DFT results

- orthorhombic AlLa$_{2}$Si$_{3}$ in Imm2, no. 44: r²SCAN minimum over directions of the phonon-limited resistivity ρ at 300 K (r2SCAN, with SOC correction if any) 16.27 uOhm cm